Relaxed structures from a DFT study of interstitial O near the interface of amorphous La2O3 on amorphous SiO2

They can include metastable forms and reference structures, such as a clean host or a free molecule. Learned potentials proposed many of the starting structures, and made any amorphous part.

A periodic cell (La36O125Si35, charge -1, net moment 1 μB), relaxed in r2SCAN:
196
Lattice="11 0 0 0 11 0 0 0 26.0342" pbc="T T T"
Si 1.356 3.896 0.061
La 4.92 10.423 0.108
O 5.699 8.072 0.258
O 0.942 8.199 0.355
La 1.349 0.871 0.475
O 7.414 10.819 0.583
O 9.977 0.429 0.806
La 8.709 2.984 0.791
O 2.72 3.349 0.828
O 0.105 3.291 0.89
La 10.32 6.439 0.921
O 3.02 10.44 1.093
La 2.816 7.011 1.389
O 6.104 3.262 1.543
O 8.79 4.96 2.192
La 7.274 8.978 2.526
O 5.392 10.54 2.461
O 0.912 6.075 2.592
O 9.535 8.248 2.556
La 6.478 5.315 2.817
O 1.304 0.942 2.893
O 8.604 2.027 2.86
O 4.116 5.703 2.909
La 10.091 0.042 3.284
La 2.729 3.804 3.342
O 2.736 8.26 3.384
La 6.345 1.531 3.462
La 3.117 10.597 3.507
O 6.406 7.469 4.048
O 4.043 2.148 4.084
La 9.636 3.896 4.244
La 0.22 7.554 4.224
O 7.962 10.237 4.379
O 6.982 4.056 4.567
O 0.424 9.837 4.849
O 1.012 3.639 4.896
O 10.168 1.631 5.029
La 4.025 7.123 4.974
O 3.592 4.896 5.597
O 9.997 5.789 5.624
O 6.368 1.438 5.772
La 1.274 1.5 5.829
O 3.074 10.64 5.958
O 1.829 7.325 6.092
La 7.408 8.474 6.153
La 5.354 3.474 6.252
La 8.515 0.929 6.458
La 1.439 5.102 6.797
O 5.258 8.12 6.874
La 1.383 9.436 7.049
O 10.597 0.018 7.647
O 8.751 3.003 7.588
O 7.399 10.261 7.646
O 1.478 2.76 7.759
La 8.739 5.501 7.817
La 4.891 10.545 7.81
O 8.755 7.821 7.941
O 6.273 4.859 8.07
O 4.955 2.018 8.276
O 10.907 5.233 8.613
O 2.731 10.203 8.682
O 2.892 5.358 8.842
La 4.837 6.703 9.059
La 9.353 9.762 9.209
La 7.019 2.696 9.302
La 10.562 2.843 9.273
La 3.143 2.915 9.445
O 5.008 9.016 9.739
O 9.02 1.272 10.084
O 8.608 4.42 10.097
O 6.664 0.385 10.525
La 1.147 6.094 10.461
O 0.243 8.614 10.537
O 1.14 3.711 10.798
La 2.709 9.803 10.883
O 2.599 1.254 11.009
O 6.103 6.588 11.11
O 3.113 7.28 11.109
O 8.614 9.711 11.464
O 6.63 2.886 11.638
O 4.104 3.896 11.591
La 6.348 8.985 11.553
La 7.927 5.269 12.066
La 8.396 1.103 12.237
O 4.707 10.487 12.449
Si 5.345 3.342 12.489
La 1.984 2.63 12.657
O 10.692 6.27 12.652
La 10.278 8.736 12.72
La 4.203 6.236 12.819
O 0.002 1.495 13.048
O 1.537 9.731 13.126
O 4.683 2.085 13.338
O 8.823 3.369 13.27
O 1.96 5.083 13.305
O 5.842 4.59 13.386
O 8.192 7.521 13.385
Si 4.705 0.482 13.688
O 5.665 7.84 13.85
Si 0.566 5.657 13.872
O 9.461 10.735 14.052
O 3.304 0.303 14.51
Si 10.563 0.831 14.463
Si 2.032 10.267 14.547
O 6.083 0.297 14.579
Si 7.108 7.76 14.562
Si 9.433 3.528 14.738
O 10.722 4.545 14.722
O 0.937 6.9 14.936
O 0.839 0.143 15.254
O 9.928 2.089 15.34
O 2.51 8.97 15.426
O 7.396 9.146 15.391
O 3.524 6.43 15.462
O 8.252 4.141 15.699
O 7.288 6.617 15.72
Si 2.213 7.429 15.775
Si 6.699 10.504 15.866
O 5.605 4.739 16.267
Si 7.199 5.162 16.378
Si 4.208 5.448 16.622
O 7.768 0.413 16.686
O 5.448 10.207 16.863
O 3.053 4.356 16.957
O 2.058 7.373 17.392
O 0.96 2.886 17.744
O 4.447 6.422 17.898
Si 8.261 1.168 18.019
O 7.597 5.194 17.973
O 9.873 1.335 18.121
O 7.554 2.617 18.161
Si 2.356 3.565 18.182
Si 3.309 7.454 18.436
Si 5.184 9.894 18.417
O 3.41 2.427 18.627
O 3.906 8.931 18.558
Si 10.737 2.549 18.758
O 9.754 3.836 18.911
Si 8.131 3.961 18.873
O 6.521 9.188 19.05
O 4.835 0.267 19.21
O 7.837 0.385 19.362
O 1.934 4.556 19.406
Si 3.772 1.337 19.763
O 2.83 6.962 19.873
Si 7.591 9.947 20.012
O 2.435 0.562 20.244
O 0.351 2.171 20.221
O 9.037 9.239 20.239
O 7.614 4.061 20.403
Si 2.495 5.544 20.556
O 4.415 2.178 20.995
Si 1.109 1.012 21.078
O 3.845 4.832 21.082
O 0.299 8.192 21.226
O 0.069 10.791 21.17
Si 10.248 9.417 21.33
O 6.813 10.149 21.407
O 1.484 5.932 21.772
Si 4.4 3.541 21.864
Si 7.456 3.812 21.985
Si 1.318 7.487 22.279
O 2.835 8.115 22.258
O 5.881 3.871 22.376
O 1.646 1.544 22.511
O 8.011 2.354 22.466
O 8.168 4.991 22.806
O 9.53 9.43 22.765
Si 6.288 10.105 22.902
O 4.735 9.702 23.091
O 3.497 3.336 23.191
Si 3.857 8.38 23.464
O 6.366 0.567 23.586
Si 2.458 2.187 23.77
O 4.899 7.201 23.802
O 0.805 7.77 23.78
O 7.156 9.045 23.757
Si 7.565 1.651 23.875
O 8.969 7.132 23.993
Si 8.739 8.709 23.952
Si 8.308 5.667 24.271
O 8.799 0.833 24.553
O 1.356 2.981 24.675
O 0.959 10.341 24.744
O 3.373 1.325 24.783
O 3.035 8.665 24.843
O 7.011 2.722 24.913
O 6.853 5.937 24.971
Si 1.33 8.829 24.971
O 9.214 4.899 25.311
Si 5.512 6.814 25.287
O 9.184 9.299 25.385
La 4.873 3.478 25.725
O 1.367 5.471 25.91
Si 8.843 10.829 25.881
O 4.521 5.755 25.986

A periodic cell (La36O125Si35), relaxed in HSE06:
196
Lattice="11 0 0 0 11 0 0 0 26.0342" pbc="T T T"
Si 1.339 3.904 0.105
La 4.909 10.456 0.084
O 5.681 8.117 0.29
O 0.931 8.205 0.332
La 1.321 0.87 0.479
O 7.396 10.819 0.589
O 9.951 0.455 0.839
La 8.705 3.026 0.807
O 0.093 3.261 0.908
O 2.704 3.371 0.875
La 10.307 6.49 0.957
O 3.021 10.47 1.086
La 2.781 7.07 1.401
O 6.034 3.334 1.577
O 8.779 4.985 2.224
La 7.24 9.052 2.537
O 5.381 10.626 2.451
O 0.881 6.169 2.627
O 9.513 8.328 2.62
La 6.442 5.389 2.797
O 1.232 0.845 2.921
O 8.534 2.044 2.868
O 4.096 5.803 2.929
La 10.029 0.057 3.289
La 2.731 3.926 3.338
La 6.272 1.649 3.418
O 2.689 8.326 3.396
La 3.148 10.62 3.454
O 6.367 7.536 4.034
O 3.901 2.191 4.138
La 9.594 3.94 4.251
La 0.181 7.597 4.284
O 7.931 10.245 4.432
O 6.854 4.087 4.52
O 0.978 3.699 4.835
O 10.116 1.687 5.009
La 3.983 7.227 4.981
O 0.305 9.884 5.022
La 1.256 1.553 5.645
O 3.574 4.987 5.571
O 9.963 5.827 5.617
O 6.297 1.5 5.721
O 3.148 10.453 5.906
La 7.413 8.474 6.105
La 5.296 3.539 6.226
O 1.782 7.416 6.178
La 8.406 0.987 6.39
La 1.493 5.101 6.798
O 5.256 8.138 6.883
La 1.385 9.568 7.038
O 8.723 3.096 7.521
O 1.551 2.71 7.6
O 7.364 10.28 7.581
O 10.589 0.329 7.729
La 4.897 10.524 7.661
La 8.854 5.601 7.822
O 8.876 7.911 7.82
O 6.295 4.977 7.967
O 5.061 2.013 8.285
O 10.95 5.069 8.609
O 2.749 10.786 8.663
O 2.901 5.351 8.767
La 10.542 2.594 8.989
La 4.799 6.671 9.006
La 9.347 9.847 9.099
La 7.004 3.016 9.234
La 3.058 2.254 9.364
O 4.914 9.1 9.744
O 8.751 1.357 9.97
O 8.494 4.647 10.104
La 1.306 5.661 10.444
O 0.279 8.972 10.373
O 1.168 3.304 10.659
La 2.565 9.668 10.71
O 3.09 7.166 11.035
O 6.045 6.527 11.067
O 8.48 9.696 11.237
O 2.757 0.962 11.262
O 6.534 2.72 11.54
O 4.006 3.747 11.535
La 6.363 8.832 11.542
La 7.928 5.3 12.115
La 8.321 1.105 12.162
O 5.966 -0.001 12.413
Si 5.29 3.269 12.405
La 1.982 2.477 12.623
O 10.664 6.341 12.584
La 10.261 8.807 12.578
La 4.181 6.158 12.758
O 10.857 1.185 12.87
O 1.603 9.543 13
O 1.867 5.017 13.09
O 8.831 3.297 13.227
O 5.839 4.548 13.223
O 8.139 7.617 13.299
O 4.674 2.116 13.427
Si 5.141 0.562 13.655
Si 0.548 5.671 13.764
O 5.643 7.777 13.773
O 8.975 10.476 13.856
O 3.788 10.736 13.976
Si 2.31 10.154 14.289
Si 10.868 0.818 14.427
Si 7.08 7.762 14.526
O 10.703 4.561 14.611
Si 9.479 3.479 14.674
O 10.137 10.355 14.707
O 1.431 0.458 14.861
O 6.179 0.551 14.904
O 1.01 6.837 14.856
O 10.155 2.067 15.216
O 3.546 6.366 15.413
O 2.53 8.939 15.355
O 7.222 9.099 15.447
O 7.373 6.527 15.57
O 8.301 4.042 15.668
Si 2.253 7.395 15.717
Si 6.741 10.521 16.011
O 5.654 4.736 16.215
Si 7.259 5.109 16.32
Si 4.25 5.421 16.598
O 7.922 0.276 16.829
O 3.124 4.314 16.967
O 5.481 10.28 17
O 2.104 7.372 17.331
O 1.001 2.882 17.77
O 4.479 6.424 17.848
O 7.648 5.156 17.913
Si 8.337 1.135 18.118
O 9.942 1.339 18.189
O 7.62 2.586 18.199
Si 2.414 3.534 18.193
Si 3.336 7.445 18.398
Si 5.2 9.892 18.522
O 3.441 2.372 18.632
O 3.933 8.912 18.572
Si 10.787 2.576 18.803
O 9.796 3.857 18.917
Si 8.175 3.959 18.874
O 6.545 9.185 19.127
O 4.835 0.225 19.363
O 2 4.527 19.413
O 7.883 0.399 19.472
Si 3.769 1.33 19.822
O 2.836 6.95 19.823
Si 7.623 9.943 20.073
O 2.421 0.579 20.301
O 0.38 2.225 20.276
O 9.069 9.235 20.27
O 7.662 4.097 20.407
Si 2.511 5.554 20.547
O 4.386 2.22 21.027
Si 1.107 1.05 21.132
O 3.853 4.879 21.126
O 0.354 8.257 21.221
O 0.047 10.848 21.225
Si 10.272 9.445 21.356
O 6.847 10.133 21.464
O 1.483 5.963 21.739
Si 4.405 3.581 21.888
Si 7.473 3.859 21.992
Si 1.352 7.513 22.259
O 2.88 8.11 22.253
O 5.895 3.905 22.361
O 8.015 2.409 22.511
O 1.655 1.579 22.56
O 8.157 5.038 22.841
O 9.547 9.422 22.787
Si 6.306 10.123 22.944
O 4.753 9.722 23.137
O 3.522 3.37 23.23
Si 3.874 8.393 23.475
O 6.374 0.594 23.607
Si 2.472 2.229 23.804
O 4.913 7.222 23.835
O 0.835 7.793 23.759
O 7.171 9.076 23.813
Si 7.552 1.696 23.906
Si 8.752 8.734 23.982
O 8.976 7.159 24.057
Si 8.3 5.701 24.311
O 8.787 0.889 24.595
O 1.37 3.022 24.707
O 3.379 1.374 24.827
O 3.037 8.686 24.842
O 0.97 10.359 24.763
O 6.979 2.742 24.96
O 6.852 5.976 25.026
Si 1.335 8.843 24.957
Si 5.509 6.853 25.325
O 9.198 4.933 25.358
O 9.203 9.345 25.402
La 4.843 3.529 25.736
Si 8.828 10.861 25.899
O 1.33 5.481 25.996
O 4.514 5.801 26.027

A periodic cell (La36O125Si35), relaxed in HSE06:
196
Lattice="11 0 0 0 11 0 0 0 26.0342" pbc="T T T"
Si 1.344 3.892 0.107
La 4.923 10.442 0.083
O 5.67 8.102 0.287
O 0.928 8.191 0.323
La 1.331 0.855 0.47
O 7.405 10.801 0.59
O 9.957 0.448 0.837
La 8.712 3.009 0.816
O 0.097 3.248 0.908
O 2.71 3.36 0.877
La 10.313 6.474 0.956
O 3.031 10.444 1.079
La 2.789 7.075 1.391
O 6.031 3.332 1.586
O 8.793 4.964 2.234
O 5.39 10.627 2.456
O 0.899 6.161 2.623
O 9.518 8.306 2.611
La 7.256 9.05 2.554
La 6.456 5.389 2.802
O 1.245 0.836 2.902
O 8.533 2.028 2.883
O 4.113 5.811 2.922
La 10.05 0.054 3.288
La 2.744 3.943 3.329
La 6.27 1.655 3.428
O 2.697 8.318 3.392
La 3.153 10.604 3.446
O 6.379 7.533 4.046
O 3.877 2.193 4.172
La 9.604 3.928 4.264
La 0.192 7.586 4.276
O 7.957 10.222 4.45
O 6.844 4.077 4.519
O 0.993 3.712 4.825
O 10.156 1.678 5.007
La 3.997 7.229 4.98
O 0.33 9.875 4.998
La 1.313 1.567 5.617
O 3.588 4.994 5.566
O 9.963 5.827 5.613
O 6.317 1.492 5.727
O 3.168 10.45 5.896
La 7.426 8.463 6.126
La 5.293 3.53 6.231
O 1.79 7.412 6.172
La 8.437 0.967 6.382
La 1.512 5.102 6.799
O 5.266 8.13 6.898
La 1.393 9.569 7.023
O 8.752 3.08 7.503
O 1.573 2.697 7.59
O 7.38 10.278 7.591
O 10.596 0.285 7.736
La 4.909 10.531 7.655
La 8.868 5.59 7.822
O 8.877 7.9 7.851
O 6.306 4.961 7.966
O 5.07 1.999 8.285
O 10.969 5.061 8.604
O 2.758 10.756 8.654
O 2.921 5.35 8.757
La 10.572 2.592 8.982
La 4.814 6.667 9.002
La 9.358 9.842 9.122
La 7.027 2.991 9.212
La 3.07 2.248 9.386
O 4.941 9.121 9.767
O 8.793 1.332 9.97
O 8.514 4.626 10.075
La 1.328 5.633 10.447
O 0.271 8.968 10.418
O 1.194 3.296 10.648
La 2.574 9.668 10.704
O 3.11 7.159 11.03
O 6.068 6.541 11.057
O 2.768 0.936 11.252
O 8.527 9.695 11.305
O 6.56 2.717 11.509
O 4.04 3.751 11.496
La 6.376 8.839 11.542
La 7.94 5.308 12.082
La 8.364 1.109 12.158
O 6.17 0.057 12.402
Si 5.314 3.261 12.37
O 10.664 6.308 12.582
La 10.278 8.777 12.596
La 2.034 2.476 12.679
La 4.203 6.148 12.747
O 1.594 9.527 13.02
O 0.016 1.455 13.056
O 1.885 5.01 13.079
O 8.779 3.356 13.193
O 5.846 4.53 13.211
O 8.165 7.595 13.345
O 4.686 2.072 13.362
Si 5.235 0.549 13.591
O 3.982 10.524 13.716
Si 0.551 5.63 13.755
O 5.653 7.789 13.753
O 9.427 10.697 13.968
Si 2.525 10.01 14.208
Si 10.467 0.825 14.425
Si 7.073 7.795 14.532
O 10.722 4.499 14.59
Si 9.4 3.529 14.656
O 1.013 6.8 14.85
O 1.971 0.424 14.918
O 6.15 0.6 14.927
O 2.744 8.783 15.238
O 9.81 2.077 15.275
O 7.27 9.204 15.327
O 0.645 0.091 15.383
O 3.553 6.245 15.397
O 8.279 4.219 15.615
O 7.267 6.653 15.69
Si 2.297 7.306 15.683
Si 6.73 10.548 16.006
O 5.668 4.701 16.244
Si 7.236 5.191 16.36
Si 4.251 5.353 16.611
O 7.894 0.275 16.861
O 3.126 4.252 16.979
O 5.474 10.22 16.972
O 2.119 7.36 17.291
O 0.987 2.847 17.768
O 4.466 6.38 17.845
O 7.658 5.185 17.945
Si 8.317 1.147 18.14
O 9.922 1.319 18.227
O 7.619 2.607 18.191
Si 2.398 3.489 18.203
Si 3.332 7.415 18.383
Si 5.203 9.861 18.507
O 3.424 2.333 18.65
O 3.944 8.873 18.573
Si 10.781 2.555 18.814
O 9.802 3.847 18.928
Si 8.182 3.969 18.882
O 6.56 9.178 19.109
O 4.832 0.197 19.342
O 1.981 4.496 19.41
O 7.845 0.419 19.495
Si 3.771 1.294 19.832
O 2.809 6.922 19.801
Si 7.619 9.945 20.07
O 2.431 0.54 20.326
O 0.395 2.204 20.28
O 9.073 9.251 20.253
O 7.67 4.093 20.416
Si 2.498 5.528 20.536
O 4.398 2.189 21.03
Si 1.113 1.029 21.142
O 3.844 4.85 21.108
O 0.35 8.242 21.21
O 0.048 10.834 21.243
Si 10.27 9.433 21.35
O 6.838 10.095 21.463
O 1.481 5.946 21.734
Si 4.406 3.56 21.879
Si 7.472 3.85 21.997
Si 1.35 7.499 22.247
O 2.881 8.093 22.243
O 5.893 3.897 22.355
O 8.014 2.401 22.516
O 1.658 1.566 22.568
O 8.154 5.027 22.85
O 9.534 9.391 22.775
Si 6.304 10.104 22.946
O 4.75 9.709 23.14
O 3.526 3.357 23.225
Si 3.873 8.376 23.468
O 6.379 0.578 23.601
O 0.831 7.781 23.746
Si 2.479 2.219 23.805
O 4.917 7.208 23.825
O 7.168 9.063 23.823
Si 7.553 1.681 23.908
Si 8.75 8.718 23.985
O 8.972 7.143 24.076
Si 8.295 5.685 24.321
O 8.791 0.876 24.593
O 1.377 3.01 24.709
O 3.387 1.366 24.829
O 3.033 8.662 24.834
O 0.974 10.345 24.755
Si 1.333 8.827 24.947
O 6.978 2.721 24.967
O 6.844 5.957 25.033
Si 5.501 6.839 25.32
O 9.191 4.914 25.368
O 9.215 9.337 25.396
La 4.846 3.52 25.738
Si 8.836 10.848 25.897
O 1.333 5.468 25.995
O 4.498 5.79 26.013

A periodic cell (La36O125Si35, charge -1, net moment 1 μB), relaxed in HSE06:
196
Lattice="11 0 0 0 11 0 0 0 26.0342" pbc="T T T"
Si 1.373 3.898 0.081
La 4.925 10.448 0.128
O 5.7 8.105 0.284
O 1.033 8.198 0.34
La 1.338 0.891 0.484
O 7.425 10.8 0.627
O 9.988 0.413 0.846
La 8.738 3.024 0.803
O 0.122 3.263 0.88
O 2.724 3.348 0.862
La 10.35 6.479 0.914
O 3.039 10.544 1.112
La 2.846 7.01 1.434
O 6.118 3.288 1.548
O 8.825 4.944 2.233
O 9.455 8.181 2.503
La 7.229 8.979 2.531
O 5.399 10.594 2.457
O 0.932 6.18 2.608
La 6.483 5.331 2.793
O 1.275 0.919 2.938
O 8.605 2.041 2.852
O 4.109 5.654 2.941
La 10.067 0.032 3.308
O 2.997 8.329 3.346
La 6.355 1.566 3.411
La 2.694 3.784 3.381
La 3.137 10.642 3.503
O 4.08 2.184 4.079
O 6.386 7.459 4.056
La 0.015 7.471 4.244
La 9.535 3.828 4.298
O 7.941 10.179 4.396
O 6.935 4.08 4.535
O 0.328 9.716 4.797
O 0.933 3.617 4.905
La 4.008 7.08 4.957
O 10.061 1.574 5.066
O 3.529 4.833 5.59
O 9.918 5.775 5.629
O 6.419 1.494 5.707
La 1.165 1.478 5.884
O 1.763 7.262 5.972
O 2.933 10.737 6.012
La 7.342 8.528 6.123
La 5.316 3.458 6.178
La 8.451 0.956 6.554
La 1.416 5.079 6.773
O 5.188 8.163 6.889
La 1.308 9.334 6.963
O 8.748 3.119 7.512
O 10.64 0.039 7.625
O 7.284 10.261 7.651
O 1.423 2.769 7.776
La 8.773 5.597 7.773
O 8.853 7.912 7.78
La 4.792 10.479 7.806
O 6.253 4.934 8.02
O 4.968 2.009 8.264
O 10.893 5.263 8.594
O 2.769 9.646 8.609
O 2.882 5.392 8.816
La 4.756 6.792 9.076
La 9.371 9.751 9.149
La 6.985 2.956 9.189
La 10.504 2.878 9.267
La 3.124 2.935 9.399
O 8.791 1.315 9.912
O 5.106 9.173 9.889
O 8.597 4.497 10.086
La 1.142 6.06 10.445
O 0.202 8.601 10.47
O 1.126 3.681 10.722
O 2.626 1.167 10.83
La 2.632 9.725 10.845
O 6.08 6.506 11.068
O 3.139 7.235 11.102
O 8.544 9.684 11.318
O 6.567 2.76 11.498
O 4.074 3.832 11.558
La 6.409 8.818 11.673
La 7.915 5.247 12.087
La 8.372 1.092 12.151
Si 5.331 3.245 12.41
O 6.213 0.047 12.469
La 2.011 2.518 12.602
O 10.725 6.286 12.621
La 10.26 8.747 12.661
La 4.178 6.115 12.812
O 10.988 1.474 12.947
O 1.416 9.733 12.93
O 8.785 3.346 13.238
O 4.66 2.01 13.281
O 5.867 4.488 13.285
O 1.94 5.007 13.278
O 8.179 7.523 13.361
O 3.821 10.415 13.361
Si 5.08 0.433 13.534
Si 0.575 5.647 13.849
O 5.681 7.67 13.841
O 9.386 10.749 13.897
Si 2.199 10.316 14.231
Si 10.551 0.771 14.35
O 2.488 0.914 14.606
Si 7.116 7.725 14.575
Si 9.427 3.495 14.699
O 10.671 4.567 14.678
O 0.985 6.899 14.884
O 5.796 0.395 14.993
O 0.709 10.878 15.097
O 9.959 2.051 15.248
O 2.605 9 15.17
O 7.295 9.175 15.3
O 3.528 6.431 15.432
O 8.245 4.1 15.677
O 7.399 6.615 15.739
Si 2.263 7.52 15.668
Si 6.647 10.471 15.993
O 5.624 4.819 16.256
Si 7.237 5.15 16.382
Si 4.215 5.502 16.625
O 7.813 0.362 16.69
O 3.095 4.396 17.016
O 5.588 9.995 17.115
O 2.105 7.57 17.286
O 1.004 2.871 17.743
O 4.433 6.514 17.871
Si 8.312 1.125 18.008
O 7.625 5.142 17.976
O 9.917 1.322 18.099
O 7.596 2.566 18.2
Si 2.409 3.523 18.186
Si 3.268 7.511 18.417
O 3.463 2.364 18.571
Si 10.777 2.531 18.746
Si 5.219 9.825 18.653
O 3.89 8.938 18.771
O 9.792 3.816 18.898
Si 8.171 3.92 18.887
O 4.897 0.259 19.338
O 7.895 0.29 19.309
O 6.489 9.104 19.391
O 1.989 4.425 19.478
Si 3.811 1.353 19.78
O 2.672 6.909 19.765
Si 7.662 9.949 20.124
O 0.356 2.147 20.218
O 2.475 0.595 20.279
O 9.095 9.216 20.317
O 7.683 4.035 20.427
Si 2.487 5.522 20.547
O 4.416 2.272 20.971
Si 1.141 1.03 21.096
O 3.885 4.932 21.101
O 0.362 8.196 21.25
O 0.13 10.79 21.211
Si 10.318 9.416 21.38
O 7.025 10.384 21.534
O 1.497 5.912 21.781
Si 4.418 3.618 21.859
Si 7.479 3.817 22.008
O 2.91 8.061 22.229
Si 1.381 7.47 22.28
O 5.903 3.923 22.366
O 1.663 1.589 22.523
O 7.979 2.35 22.523
O 8.197 4.987 22.84
O 9.619 9.438 22.822
Si 6.355 10.144 22.945
O 4.813 9.681 22.977
O 3.519 3.386 23.184
Si 3.921 8.396 23.425
O 6.353 0.557 23.737
Si 2.487 2.235 23.769
O 4.935 7.218 23.83
O 0.898 7.782 23.783
O 7.206 9.04 23.755
Si 7.55 1.668 23.944
O 9.026 7.143 24.002
Si 8.787 8.719 23.972
Si 8.339 5.693 24.289
O 8.795 0.866 24.619
O 1.389 3.022 24.68
O 3.401 1.383 24.785
O 3.105 8.762 24.789
O 0.986 10.357 24.776
O 7.008 2.759 24.962
O 6.901 6.001 25
Si 1.402 8.854 24.964
O 9.233 4.935 25.345
Si 5.543 6.845 25.312
O 9.197 9.311 25.411
La 4.864 3.493 25.757
Si 8.848 10.831 25.923
O 1.38 5.472 25.965
O 4.572 5.774 26.02

A periodic cell (La36O125Si35, charge -2), relaxed in HSE06:
196
Lattice="11 0 0 0 11 0 0 0 26.0342" pbc="T T T"
O 1.3 5.389 0.012
Si 1.347 3.815 0.134
La 4.881 10.417 0.068
O 0.986 8.085 0.159
O 5.58 8.059 0.253
La 1.282 0.764 0.431
O 7.383 10.701 0.531
La 8.69 2.949 0.837
O 9.932 0.337 0.867
O 0.095 3.125 0.885
O 2.71 3.291 0.909
La 10.306 6.449 0.933
O 2.993 10.392 1.053
La 2.792 7.046 1.42
O 6.119 3.317 1.563
O 8.825 4.918 2.259
O 5.369 10.632 2.412
O 9.431 8.195 2.528
La 7.2 9.007 2.533
O 0.897 6.209 2.619
O 1.221 0.796 2.841
La 6.499 5.342 2.837
O 8.572 2.014 2.897
O 4.119 5.704 2.907
La 10.041 0.041 3.353
La 2.725 3.838 3.406
O 2.883 8.334 3.374
La 6.32 1.56 3.496
La 3.112 10.662 3.471
O 4.029 2.162 4.035
O 6.37 7.487 4.067
La 9.569 3.862 4.314
La 0.041 7.509 4.292
O 7.852 10.246 4.362
O 6.952 4.074 4.566
O 0.975 3.635 4.943
O 0.224 9.727 4.926
La 3.996 7.146 4.967
O 10.087 1.622 5.094
O 3.562 4.891 5.583
O 9.929 5.797 5.637
O 6.336 1.499 5.798
O 2.901 10.761 5.936
La 1.167 1.538 5.979
O 1.77 7.335 6.068
La 7.327 8.612 6.147
La 5.353 3.56 6.268
La 8.462 1.051 6.605
La 1.448 5.129 6.847
O 5.153 8.277 6.853
La 1.317 9.428 7.05
O 8.734 3.163 7.565
O 10.562 0.049 7.667
O 7.305 10.352 7.668
La 4.805 10.654 7.726
La 8.777 5.658 7.808
O 8.802 7.969 7.804
O 1.39 2.828 7.854
O 6.298 4.986 8.009
O 4.95 2.118 8.296
O 10.9 5.354 8.63
O 2.716 10.213 8.664
O 2.922 5.45 8.808
La 4.795 6.938 9.127
La 9.312 9.817 9.216
La 6.974 3.03 9.281
La 10.494 3.025 9.41
La 3.111 2.995 9.503
O 5.114 9.326 9.781
O 8.757 1.44 10.001
O 8.586 4.52 10.12
La 1.236 6.241 10.473
O 0.084 8.736 10.486
O 1.172 3.847 10.756
O 6.332 6.809 10.905
La 2.861 10.001 10.901
O 3.225 7.438 10.971
O 2.58 1.405 11.096
O 6.397 2.528 11.544
O 8.464 9.938 11.471
O 4.037 3.902 11.631
La 6.353 8.971 11.686
La 7.988 5.54 12.088
La 8.386 1.28 12.205
O 10.454 6.406 12.404
O 4.878 10.712 12.37
Si 5.317 3.326 12.465
O 10.75 1.892 12.694
La 1.976 2.908 12.715
La 10.296 8.909 12.696
O 1.771 5.477 12.928
O 1.548 9.981 12.997
O 6.013 4.632 13.082
La 4.112 6.317 13.061
O 8.629 3.56 13.285
O 4.641 2.173 13.476
O 8.337 7.651 13.537
Si 0.398 5.919 13.633
Si 4.784 0.555 13.718
O 5.838 7.836 13.828
O 9.707 10.914 13.942
Si 10.638 1.19 14.161
O 10.774 4.648 14.431
Si 1.976 10.558 14.431
O 3.111 7.763 14.53
O 3.516 0.054 14.588
O 6.181 0.351 14.572
Si 9.445 3.714 14.647
O 1.169 0.974 14.68
O 0.543 7.195 14.675
Si 7.199 7.809 14.676
O 3.766 4.829 14.813
O 9.963 2.273 15.18
Si 1.841 7.927 15.425
O 7.419 9.207 15.501
O 1.479 9.522 15.576
O 8.536 4.354 15.81
O 7.271 6.644 15.818
Si 6.752 10.604 15.901
Si 4.359 4.866 16.262
O 5.927 4.412 16.367
Si 7.338 5.185 16.491
O 7.855 0.554 16.609
O 1.999 7.4 16.973
O 5.553 10.389 16.966
O 4.385 6.308 17.051
O 3.402 3.933 17.187
O 0.991 2.778 17.705
Si 3.349 7.234 17.849
Si 8.297 1.187 18.013
O 9.902 1.297 18.145
O 7.763 5.244 18.084
Si 2.462 3.21 18.218
O 4.048 8.65 18.19
O 7.642 2.643 18.261
Si 5.219 9.713 18.387
O 3.256 1.866 18.618
Si 10.811 2.479 18.769
Si 8.261 3.977 18.949
O 9.874 3.789 18.988
O 6.575 9.023 19.013
O 7.795 0.287 19.249
O 2.994 6.608 19.302
O 4.756 10.869 19.433
O 2.086 4.16 19.488
Si 3.72 1.009 19.882
Si 7.643 9.845 19.916
O 9.117 9.191 20.12
O 0.441 2.035 20.202
Si 2.67 5.411 20.311
O 2.425 0.289 20.527
O 7.756 4.088 20.481
O 4.371 2.068 20.939
O 4.008 4.798 21
O 0.444 8.229 21.039
Si 1.082 0.919 21.184
Si 10.281 9.331 21.257
O 10.953 10.786 21.308
O 6.959 10.055 21.357
O 1.649 5.961 21.461
Si 4.42 3.45 21.783
Si 7.491 3.796 22.031
Si 1.475 7.474 22.043
O 3.002 8.07 22.05
O 5.907 3.693 22.322
O 1.571 1.538 22.594
O 8.123 2.392 22.56
O 9.55 9.12 22.665
Si 6.386 10.059 22.828
O 8.06 5.019 22.902
O 4.827 9.678 22.964
O 3.488 3.305 23.102
Si 3.943 8.365 23.32
O 6.464 0.522 23.497
O 0.954 7.712 23.555
O 4.955 7.187 23.749
O 7.197 8.998 23.734
Si 2.475 2.195 23.773
Si 7.585 1.638 23.905
Si 8.762 8.624 23.948
O 8.959 7.062 24.198
Si 8.234 5.622 24.387
O 8.819 0.858 24.621
O 1.412 2.995 24.707
O 3.082 8.698 24.658
O 0.957 10.268 24.661
O 3.404 1.341 24.782
Si 1.382 8.759 24.798
O 6.936 2.638 24.958
O 6.787 5.902 25.098
Si 5.429 6.801 25.28
O 9.245 9.31 25.314
O 9.139 4.824 25.399
La 4.837 3.484 25.792
O 4.384 5.758 25.909
Si 8.831 10.781 25.885
